Computed values

SiO2 (amorphous, F coverage 4.1 nm⁻²), etch step (*O)SiF3 + H2O(g) → *OH + SiF3(OH)(g) (H2O breaking the last Si-O back bond; once the site has reacted with 1 HF), Si site with initial Si-F bond lengths of 1.56, 1.57 and 1.57 Å and Si-O of 1.61 Å, cleavage of the 1.61 Å bond, 1.45 nm² surface cell by HSE06-D3(BJ)//r2SCAN+rVV10 (remark: r2SCAN+rVV10 missed its lab check on barriers; one patch of a glass that a learned potential made; one site of one small amorphous model; the surface is metastable, as it has a lower form) → activation barrier (from the adsorbed state) 0.94 eV, transition-state energy (relative to the separated reactants) 0.67 eV, reverse barrier (from the adsorbed products) 1.21 eV, overall barrier (largest rise from any state to a later one, desorption included) 0.94 eV
aluminum nitride (space group P6_3mc), ordered Si-for-Al substitution (1 per 8 Al sites), wurtzite-type, uncharged Al7SiN8 cell in space group P3m1, under pure shear stress along [-12-10] on (10-10), remaining stresses relaxed by r²SCAN → strain energy (at 21% shear strain) 145.1 meV/atom, strain energy (at 24.5% shear strain) 188.0 meV/atom, strain energy (at 28% shear strain) 231.3 meV/atom
reduced-density amorphous InGaZnO4 (ρ = 5.53 g cm⁻³), Zn atom (neighbours O at 1.99, 1.99 and 2.03 Å; H at 1.76 Å; nearest metal Ga at 2.89 Å; 1.76 Å from the defect) at an O vacancy holding one H (charge +1; as H on metal; the missing O was bonded to 3 In and 1 Zn; nearest metals In at 1.8 Å, In at 2.5 Å, In at 2.8 Å, In at 2.9 Å and Zn at 3.0 Å) by r2SCAN ΔSCF (remark: not checked against measurements; a learned potential made the glass; without the cell's charged background, about 0.2 eV higher per unit of positive charge) → core-level Zn 2p binding-energy shift (relative to its element's mean in the defect-free film) 0.52 eV
an isolated pair of neutral S and Rb atoms, lowest electronic state found, relative to the separate atoms by scalar-relativistic CCSD(T) (remark: not checked against measurements) → interaction energy (1.1 Å apart) 82.28 eV, interaction energy (1.2 Å apart) 54.25 eV, interaction energy (1.3 Å apart) 35.95 eV, interaction energy (1.4 Å apart) 24.11 eV, interaction energy (1.5 Å apart) 16.48 eV, interaction energy (1.6 Å apart) 11.43 eV
4H-silicon carbide, V_{C}–O_{C} complex, 4H polytype, charge -1, spin 1/2, on the hexagonal site of C and the quasi-cubic site of C, about Cs symmetry, nucleus: Si with 3 C at 1.89 to 1.94 Å and 1 Si at 2.30 Å, 2.3 Å from the atom with the most spin by PBEsol on HSE06 geometries → net spin on the atom (in its Voronoi cell) 0.018 electrons
MoF3 (space group R-3c) by rev-vdW-DF2 (remark: not checked against measurements; has imaginary modes; open d shells are described poorly without a U) → formation energy -2.28 eV/atom
amorphous In-Ga oxide (In:Ga = 1:1), O atom (bonded to 1 In and 2 Ga; 2.79 Å from the defect) at an O vacancy holding two H (charge +2; as one H on metal and a hydroxyl; the missing O was bonded to 1 In and 2 Ga; nearest metals Ga at 1.8 Å, Ga at 1.9 Å, In at 2.4 Å, Ga at 3.4 Å and In at 3.8 Å) by HSE06 on r2SCAN geometries (remark: such values missed their lab check; a learned potential made the glass) → quadrupole coupling C_Q of ¹⁷O 5.08 MHz
SiCl(ads) on IrSi(011) (b < a < c setting) with outermost Si layer by optB88-vdW//rev-vdW-DF2 (remark: the same calculation in rev-vdW-DF2 missed its lab check) → formation energy (against SiH4(g), HCl(g) and H2(g)) -1.80 eV
reaction Ru(EtCp)* → Ru(cyclo[C(CHCH3)CHCHCHCH])* + H* on Ru(10-11) by rev-vdW-DF2 → C-H distance in the transition state (breaking bond) 1.57 Å, magnitude of the transition state's imaginary frequency (rigid slab) 893 cm-1, net Bader charge on the adsorbate in the transition state -0.08 e, zero-point correction to the forward barrier -0.17 eV
the gas-phase addition WO2Cl2 + Si2H6 → WO(SiH3O)(SiH3)Cl2 by ωB97M-V//ωB97X-D3(BJ) (remark: not checked against measurements) → activation enthalpy at 298 K (from separated reactants, singlet path) 112.0 kJ/mol
gas-phase ion-pair formation e⁻ + Ru(allyl)2 → Ru(allyl)⁺ + allyl⁻ + e⁻ by r2SCAN-D4//ωB97X-D3(BJ) (remark: not checked against measurements; a ground state's spin is unsure) → thermochemical threshold energy at 0 K 9.33 eV
Ge(100)-(2×1), with one H on each dimer atom, methylsilane adsorbed, 1.28 nm² cell, gas at 10 Pa by transition-state theory on rev-vdW-DF2//r2SCAN+rVV10 (remark: not checked against measurements) → log10 of the equilibrium fractional coverage by the intact molecule, ignoring reactions (250 °C) -9.2
amorphous WO3 with an OH density of 4.1 nm⁻², as a model of native W oxide, MoO2Cl2 adsorbed on a full inhibitor layer of butanethiol (bound by BuSH + OH* → C4H9S* + H2O; 4.1 per nm²), less one molecule per cell,, in-plane cell area 1.46 nm² by r2SCAN+rVV10 (remark: one patch of a glass that a learned potential made) → shortest distance from the molecule's Mo to the surface's O 2.23 Å, height of the precursor's Mo above the undisturbed layer's top heavy atom -2.1 Å, net Bader charge of the adsorbed molecule -0.08 e
trisilylamine adsorbed on hydroxylated α-Al2O3(0001), with 15.3 bridging OH per nm², coverage 0.73 × 10¹⁴ cm⁻², molecular state by r2SCAN+rVV10 → deformation energy of the surface 0.00 eV, deformation energy of the adsorbate 0.09 eV, interaction energy of the deformed adsorbate and surface -0.67 eV, nonlocal dispersion term of the adsorption energy -0.38 eV
C_N at the 180° domain wall parallel to (21-30) in hexagonal wurtzite AlN, an IDB* broken by a kink at every 2.5 cells, which steps forward by shifting these kinks along, carrying one defect of charge -1 on every 123 Å² of wall by r2SCAN+rVV10 (remark: not checked against measurements; uncorrected for its images' field, which can attract the wall) → barrier for the wall to step through the defect (easier direction) 1.088 eV, barrier for the wall to step through the defect (harder direction) 1.089 eV, highest overall climb for the wall to pass the defect (easier direction) 1.534 eV, highest overall climb for the wall to pass the defect (harder direction) 1.549 eV
O in place of one Si atom 5.1 Å below the Si-terminated C49-TiSi2(021) surface, axes a < c < b, O relaxes off the site by BEEF-vdW on rescaled rev-vdW-DF2 geometries (remark: the same calculation in rev-vdW-DF2 missed its lab check on pure metals; the real surface would probably be partly covered by its own adatoms) → substitution energy (O taken from gaseous H2O minus H2, Si returned to solid Si) 2.21 eV
TiN(111), with a full layer of O in the places of the next N, and H on one O in three, C atom (in C7H18NSi, which has no bond to the surface; bonded to 3 H and Si; C-Si 1.87 Å) of reacted trimethyl(pyrrolidino)silane (turned into C7H18NSi (with H from the slab, with no bond to the surface)), coverage 1.08 per nm² by RPBE ΔSCF on r2SCAN+rVV10 geometries (remark: not checked against measurements; an idealized termination; other products may be lower; a charge-transfer final state, so the main line may lie higher) → core-level C 1s binding-energy shift (relative to C bonded to 3 H and Si in gaseous SiMe3(NC4H8), after adding the adsorbate-free surface's work function) -0.15 eV
gas-phase reaction PF2 → PF + F by a collision-limit estimate on CCSD(T)//PBE0-D3(BJ) (remark: not checked against measurements) → log10 of an upper bound on the high-pressure rate constant in s⁻¹ (200 °C) -37.8, log10 of an upper bound on the high-pressure rate constant in s⁻¹ (300 °C) -28.3, log10 of an upper bound on the high-pressure rate constant in s⁻¹ (400 °C) -21.7
gas-phase reaction Bi(CF3)Cl2 → BiCl2 + CF3 by a collision-limit estimate on ωB97M(2)//PBE0-D3(BJ) (remark: not checked against measurements) → log10 of an upper bound on the high-pressure rate constant in s⁻¹ (200 °C) -1.8, log10 of an upper bound on the high-pressure rate constant in s⁻¹ (300 °C) 1.8, log10 of an upper bound on the high-pressure rate constant in s⁻¹ (400 °C) 4.3
*BH2OCH(CH2N(CH3)2)(CH3) → *dmap + *BH2 step on copper (111), dmap: 1-dimethylamino-2-propoxide by optB88-vdW//rev-vdW-DF2 (remark: not checked against measurements) → reaction energy (each species adsorbed separately) 0.85 eV
gaseous CrO2Br⁺, singlet, cation of: bromodioxochromium by ωB97X-D3(BJ) (remark: a ground state's spin is unsure) → Cr-O distance (center to ligand) 1.515 Å, Cr-Br distance 2.181 Å, Br-Cr-O angle 111 degrees, O-Cr-O angle 109 degrees
α-Ti (space group P63/mmc), Ge on Ti's site next to a vacancy of Ti, in the lowest form on its migration path by RPBE (remark: a rival form or path lies close; the same calculation in PBEsol missed its lab check) → lowest principal value of the elastic dipole (positive if it expands the crystal) -9.9 eV, middle principal value of the elastic dipole (positive if it expands the crystal) -7.4 eV, highest principal value of the elastic dipole (positive if it expands the crystal) -5.3 eV
Hf0.5Zr0.5O2:Mg (Pca2₁, 3.12% cation-site substitution, 1.56% of O sites vacant for charge balance), (111) film, +2% biaxial strain, one Zr16Hf15MgO63 SQS by r2SCAN+rVV10 → effective coordination number of Mg 5.3, mean bond length of Mg 2.119 Å, effective coordination number of Hf 6.6, mean bond length of Hf 2.138 Å, effective coordination number of Zr 6.5, mean bond length of Zr 2.151 Å
c-boron arsenide, Si_{As} center, net charge -1 e by r²SCAN (remark: such values missed their lab check) → initial-state As 3d binding-energy shift from the perfect crystal (mean over 12 atoms 3.4 Å from the defect's centre) -0.45 eV